First-principles data

[B2GP-PLYP-D3(BJ)//ωB97X-D3(BJ)] the gas-phase dissociative electron attachment e⁻ + NbF2Cl3 → NbF2Cl2⁻ + Cl (remark: not checked against measurements; a ground state's spin is unsure): thermodynamic threshold (T = 0 K) = 1.42 eV
[r²SCAN-D4//ωB97X-D3(BJ)] dissociative attachment process e + MnH(CO)3 → H⁻ + Mn(CO)3 in the gas phase (remark: not checked against measurements; a ground state's spin is unsure): thermodynamic threshold (T = 0 K) = 1.78 eV
[r²SCAN-D4//ωB97X-D3(BJ)] gas-phase ion-pair formation e⁻ + MeNH2 → CH3⁺ + NH2⁻ + e⁻, parent molecule: methylamine (remark: not checked against measurements): thermodynamic threshold (T = 0 K) = 12.85 eV
[ωB97M-V//ωB97X-D3(BJ)] gas-phase dissociative electron attachment e⁻ + IrCp(CO) → IrCp⁻ + CO (remark: not checked against measurements; a ground state's spin is unsure): thermodynamic threshold (T = 0 K) = 1.67 eV
[CCSD(T)//ωB97X-D3(BJ)] gas-phase dissociative ionization e⁻ + GaCl(NEtMe) → GaCl + NEtMe⁺ (rearranged) + 2 e⁻ (remark: not checked against measurements): thermodynamic threshold (T = 0 K) = 6.11 eV
[r²SCAN-D4//ωB97X-D3(BJ)] gas-phase ion-pair formation e⁻ + Ru(NMe2)3 → Ru(NMe2)2⁺ + NMe2⁻ + e⁻ (remark: not checked against measurements): thermodynamic threshold (T = 0 K) = 8.77 eV
[CCSD(T)//ωB97X-D3(BJ)] dissociative attachment process e + MoCl5 → Cl⁻ + MoCl4 in the gas phase (remark: not checked against measurements; some of this molecule's thresholds have a large triples correction): thermodynamic threshold (T = 0 K) = -1.67 eV
[B2GP-PLYP-D3(BJ)//ωB97X-D3(BJ)] the gas-phase dissociative ionization e⁻ + WF3(OH) → WF3 + OH⁺ + 2 e⁻ (remark: not checked against measurements; a ground state's spin is unsure): thermodynamic threshold (T = 0 K) = 17.58 eV
[PBE0-D3(BJ)//ωB97X-D3(BJ)] gas-phase ion-pair formation e⁻ + IrCp(CO) → Ir(CO)⁺ + Cp⁻ + e⁻ (remark: not checked against measurements; a ground state's spin is unsure): thermodynamic threshold (T = 0 K) = 10.04 eV
[ωB97M-V//ωB97X-D3(BJ)] gas-phase dissociative electron attachment e⁻ + Ru(MeCp)(NH2) → Ru(NH2)⁻ + MeCp (remark: not checked against measurements; a ground state's spin is unsure; spin-contaminated): thermodynamic threshold (T = 0 K) = 3.64 eV
[CCSD(T)//ωB97X-D3(BJ)] gas-phase dissociative ionization e⁻ + RuMeF3 → RuF3 + CH3⁺ + 2 e⁻ (remark: not checked against measurements; a ground state's spin is unsure): thermodynamic threshold (T = 0 K) = 11.90 eV
[PBE0-D3(BJ)//ωB97X-D3(BJ)] gas-phase ion-pair formation e⁻ + SnCl4(NMe3) → SnCl3(NMe3)⁺ + Cl⁻ + e⁻ (remark: not checked against measurements): thermodynamic threshold (T = 0 K) = 6.31 eV
[ωB97M-V//ωB97X-D3(BJ)] gas-phase DEA reaction CFI3 + e⁻ → CI3⁻ + F (remark: not checked against measurements): thermodynamic threshold (T = 0 K) = 1.90 eV
[r²SCAN-D4//ωB97X-D3(BJ)] electron-induced dipolar dissociation of gaseous TaHCl into Cl⁻ and TaH⁺ (remark: not checked against measurements; a ground state's spin is unsure): thermodynamic threshold (T = 0 K) = 8.63 eV
[r²SCAN-D4//ωB97X-D3(BJ)] the gas-phase dissociative electron attachment e⁻ + GaBr3(CO) → GaBr2(CO)⁻ (as loosely held pieces) + Br (remark: not checked against measurements): thermodynamic threshold (T = 0 K) = 0.68 eV
[CCSD(T)//ωB97X-D3(BJ)] gas-phase ion-pair formation e⁻ + SnH3Et → SnH3⁻ + C2H5⁺ + e⁻ (remark: not checked against measurements): thermodynamic threshold (T = 0 K) = 8.97 eV
[ωB97M-V//ωB97X-D3(BJ)] the gas-phase dissociative electron attachment e⁻ + SiH2(NH2) → SiH(NH2) + H⁻ (remark: not checked against measurements): thermodynamic threshold (T = 0 K) = 1.29 eV
[PBE0-D3(BJ)//ωB97X-D3(BJ)] gas-phase dissociative electron attachment e⁻ + ZnEt(iBu) → ZnEt⁻ + iBu (remark: not checked against measurements): thermodynamic threshold (T = 0 K) = 2.08 eV
[B2GP-PLYP-D3(BJ)//ωB97X-D3(BJ)] gas-phase dissociative ionization e⁻ + AlH3(thf) → AlH3 + THF⁺ + 2 e⁻, thf: tetrahydrofuran (remark: not checked against measurements): thermodynamic threshold (T = 0 K) = 10.39 eV
[r²SCAN-D4//ωB97X-D3(BJ)] gas-phase dissociative electron attachment e⁻ + GaHMeCl → GaHCl + CH3⁻ (remark: not checked against measurements): thermodynamic threshold (T = 0 K) = 3.07 eV
[ωB97M-V//ωB97X-D3(BJ)] electron-induced dipolar dissociation of gaseous SiH2(SH) into H⁻ and SiH(SH)⁺ (remark: not checked against measurements): thermodynamic threshold (T = 0 K) = 10.22 eV
[B2GP-PLYP-D3(BJ)//ωB97X-D3(BJ)] gas-phase dissociative electron attachment e⁻ + Te(NMe2)2 → Te(NMe2) + NMe2⁻ (remark: not checked against measurements): thermodynamic threshold (T = 0 K) = 1.28 eV
[CCSD(T)//ωB97X-D3(BJ)] the gas-phase ion-pair formation e⁻ + FeI2(CO) → FeI2⁻ + CO⁺ + e⁻ (remark: not checked against measurements): thermodynamic threshold (T = 0 K) = 12.30 eV
[CCSD(T)//ωB97X-D3(BJ)] gas-phase dissociative electron attachment e⁻ + AlMe2(nBu) → AlMe2⁻ + nBu (remark: not checked against measurements): thermodynamic threshold (T = 0 K) = 2.39 eV